First-principles data

Crystal & Space group & Case & Functional & Remark & Result \\
\hline
β-Si$_3$N$_4$ & #176 & C substituting for Si complexed with C substituting for Si (C$_{Si}$–C$_{Si}$), charge -1, spin 1/2, about C1 symmetry, nucleus: Si with 4 N at 1.72 to 1.76 Å, 2.77 Å from the atom with the most spin & r2SCAN on HSE06 geometries & this charge is never the stable one & integrated spin magnetization in the atom's Voronoi volume 0.018 electrons \\
Ir & Fm-3m & Si on Ir's site at the intrinsic stacking fault on (111) & r2SCAN & this method missed its lab check & Δγ per 1% of sites (dilute random solution estimate) -18.1 mJ/m² \\
the gas-phase dissociative ionization e⁻ + SiH2(OMe)2 → SiH(OMe)2⁺ + H + 2 e⁻ & - & - & PBE0-D3(BJ)//ωB97X-D3(BJ) & not checked against measurements & E$_{th}$ (thermochemical, 0 K) 10.26 eV \\
rhombohedral BaTiO$_3$ & - & As substituting for O (As$_{O}$) & r2SCAN & - & nearest-neighbor As-Ti distance (charge state -1) 2.26 angstrom; Δr(As) from the lattice site, q = -1 0.06 angstrom \\
InP & #216 & Cd_In at the (111) intrinsic stacking fault, net charge -1 e & PBEsol on rescaled r2SCAN geometries (VASP) & not checked against measurements; uncertain by about 0.005 eV from the potential step across the fault & dopant segregation energy at the site closest to the fault plane, taken from the side of the polar fault with the lower dopant energy, negative values meaning segregation is favored 0.028 eV; minimum segregation energy over sites near the planar fault, for the side of the polar fault on which the defect has the lower energy, negative if bound to the fault 0.007 eV \\
amorphous InGaZnO$_4$ & - & In atom (neighbours O at 2.07, 2.07, 2.10, 2.12 and 2.48 Å; nearest metal In at 2.98 Å; 2.34 Å from the defect) at interstitial H (charge +1; as a hydroxyl; nearest metals In at 2.3 Å, Ga at 2.4 Å, In at 2.5 Å, Ga at 2.6 Å and Ga at 2.9 Å) & LAK on r2SCAN geometries & such values missed their lab check, which had only other elements; a learned potential made the glass & ¹¹⁵In C_Q -238 MHz; quadrupolar asymmetry parameter η$_Q$ 0.37 \\
α-cristobalite SiO2(101) with 4.9 single silanols per nm² & - & Al atom (bonded to 4 C) of intact adsorbed Al2Me6, coverage 0.61 per nm² & r2SCAN ΔSCF on r2SCAN+rVV10 geometries & its lab check passed, but had no case like this; partly dissociated, with a bond stretched by over 18%; its calibration, in a metal, may not carry over & Al 2p3/2 binding energy (referenced to the vacuum level of the adsorbate-free surface, calibrated to one measured line) 78.11 eV \\
amorphous In-Ga-Zn oxide (In:Ga:Zn = 4:1:1) & - & O atom (bonded to 4 In; 3.05 Å from the defect) at an O vacancy (charge +2; the missing O was bonded to 3 In and 1 Ga; nearest metals In at 2.2 Å, Ga at 2.2 Å, In at 2.4 Å, In at 2.7 Å and Zn at 3.0 Å) & r2SCAN & not checked against measurements; a learned potential made the glass; includes a lasting rearrangement of the glass; without the cell's charged background, about 0.2 eV higher per unit of positive charge; with the core hole its sign may differ & initial-state oxygen 1s core-electron binding energy minus its mean value in the film without defects 0.60 eV; defect-induced initial-state shift in the O 1s binding energy of the same atom -0.02 eV \\
ordered Hf$_{0.5}$Zr$_{0.5}$O$_2$ & #4 & interstitial Si (Si$_{i}$), ordered alloy, chemical potentials referenced to the elemental phases & HSE06 & a lower state may be missing; the guest may have taken a host atom's site; not checked against measurements & E$_{form}$ at the VBM (q = -4) 26.13 eV \\
β-Ga$_2$O$_3$ & - & Ni hopping between interstitial positions, path: the lowest for long-range travel along one line, charge +1 & HSE06 & not checked against measurements & migration energy ΔE$_m$ 0.09 eV \\
bare Ru(0001) & - & reaction SiH3(NiPr2) → SiH3* + NiPr2* (SiH3(NiPr2) = (diisopropylamino)silane), 1.01 nm² cell & r2SCAN+rVV10 & this method missed its lab check on barriers & ΔE$_{TS}$ (vs. separated reactants) -2.92 eV \\
Nb & #229 & isolated [111] wire in vacuum, 0.99 nm in diameter,, 12 atoms/cell, 300 K, I ∥ wire axis, site-projected within atomic spheres & r2SCAN & the relaxation wasn't fully converged; magnetic here, unlike the bulk, perhaps spuriously; functionals differ widely on its moments & fraction of the ballistic conductance carried by undercoordinated atoms 88.0 % \\
reaction Me-amd* → CH3CNCH3* + CH3N* on Si-terminated MnP-type RhSi(011) (axes b < a < c) & - & Me-amd: N,N'-dimethylacetamidinate & optB88-vdW//rev-vdW-DF2 & not checked against measurements & reaction energy with each species adsorbed separately 0.97 eV \\
Mo(110) slab with a single As-for-Mo substitution at 4.4 Å depth & - & - & BEEF-vdW on rescaled rev-vdW-DF2 geometries & the same calculation in rev-vdW-DF2 missed its lab check on pure metals & E$_{subst}$ for As replacing Mo, with μ(As) = E(AsH$_3$, gas) − (3/2)E(H$_2$, gas) and μ(Mo) = E(solid Mo) per atom -0.28 eV \\
bare W(110) versus amorphous SiO2 with 4.1 OH per nm² & - & initial uptake of dichlorobis(cyclopentadienyl)hafnium after the inhibitor acetylacetone (enol) (100 Pa; a layer with a one-molecule gap in each cell wherever it stays), precursor at 10 Pa & transition-state theory on r2SCAN+rVV10 (no better than guessing on published processes) & this method missed its lab check on sticking probabilities; first steps on ideal surfaces, not a film's selectivity; one patch of a glass that a learned potential made; the reference surface relaxed to a lower form; the slab has a lower form; this approach missed its lab check on selectivity; uptake on SiO2 may be too low; uptake on W(110) may be too high & log10 of the uptake rate ratio of W(110) to SiO$_2$ at 250 °C 3.0 \\
gaseous SnHBr3⁻ & - & doublet, anion of: tribromohydridotin & ωB97X-D3(BJ) & - & vibrational zero-point energy 0.229 eV; lowest vibrational frequency in the harmonic approximation 17 1/cm; highest normal-mode frequency (harmonic) 1842 1/cm \\
a-La$_2$Si$_2$O$_7$ & - & reaction La-O + H2O → La-OH + H-O of one molecule with one La-O bond, at a representative 2.64 Å La–O bond, with the attacked La coordinated by 8 O, and the leaving O by 1 Si and 3 La at 94°, 98° and 113° to that bond & r2SCAN on r2SCAN+rVV10 geometries & barely checked against measurements; a learned potential made the glass; other bonds change too; probably about 0.2 eV too low, to judge by coupled cluster on molecules; the search is unsure in glasses with a metal; the attacked bond doesn't fully break; a higher saddle may lie on the way & transition-state energy relative to the gas-phase molecule and pristine glass 0.57 eV; barrier to reaction from the molecule's energetically most favourable state beside the bond 1.26 eV \\
non-crystalline In–Ga–Zn oxide with [In]:[Ga]:[Zn] = 3:1:2 & - & Ga atom (bonded to 5 O; to 4 O without the defect; 3.86 Å from the defect) at interstitial H (charge -1; as H on metal; nearest metals Zn at 1.7 Å, Zn at 1.7 Å, In at 3.0 Å, In at 3.2 Å and Ga at 3.3 Å) & r2SCAN & such values missed their lab check; a learned potential made the glass; the structure isn't a minimum in HSE06; usually not the lowest form at this charge; includes a lasting rearrangement of the glass & nuclear quadrupole coupling constant C_Q of ⁷¹Ga -36.3 MHz; quadrupolar asymmetry parameter η$_Q$ 0.19 \\
missing oxygen atom in amorphous In-Ga-Zn oxide with In, Ga and Zn in the atomic ratio 5:1:6 & - & independent structural model 2 with 162 atoms & HSE06 & a learned potential made the glass; not checked against measurements; corrected for the glass's own relaxation & long-range diffusion barrier relative to the most stable site, q = +2 1.58 eV \\
process OsCl(g) + e⁻ → Os⁺(g) + Cl(g) + 2e⁻ & - & - & ωB97M-V//ωB97X-D3(BJ) & not checked against measurements; includes a large, rough spin-orbit shift & E$_{th}$ (thermochemical, 0 K) 12.07 eV \\
(0001) LaF$_3$ surface & - & reaction La* + 3 F* + iPrOH(g) → La vacancy + LaF2(OiPr)(g) + HF(g) at a top La atom (originally bonded to 9 F), A = 1.33 nm² per surface cell & ωB97M-V//r2SCAN+rVV10 & r2SCAN+rVV10 missed its lab check on which materials etch & ΔE$_{rxn}$ per atom removed (overall reaction) 7.13 eV \\
Mg$_4$Rh$_7$P$_6$ & #229 & DFT-r2SCAN optimised crystal structure & HSE06 + Boltzmann transport with a constant mean free path & the same calculation in r2SCAN missed its lab check & ordinary low-field Hall coefficient R$_H$ at 295 K (negative for electrons) 11.5 ×10⁻¹⁰ m³/C \\
surface reaction SiCl$_3$* → SiCl$_2$* + Cl* on the Ni-terminated δ-Ni$_2$Si(100) surface (axes b < a < c) & - & - & optB88-vdW//rev-vdW-DF2 & the same calculation in rev-vdW-DF2 missed its lab check & intrinsic activation energy of the surface step, from the adsorbed reactant 0.37 eV \\
ZrB$_2$ & #191 & AlB$_2$ prototype, fully relaxed shear in the (11$\bar{2}$2)[11$\bar{2}$$\bar{3}$] slip system & PBEsol & past the first instability in r2SCAN & shear stress based on instantaneous area at a shear strain γ of 21% 35.2 GPa; shear stress based on instantaneous area at a shear strain γ of 24.5% 39.7 GPa; shear stress based on instantaneous area at a shear strain γ of 28% 43.3 GPa; shear stress based on instantaneous area at a shear strain γ of 31.5% 46.0 GPa; shear stress based on instantaneous area at a shear strain γ of 35% 47.0 GPa; shear stress based on instantaneous area at a shear strain γ of 36.8% 46.6 GPa \\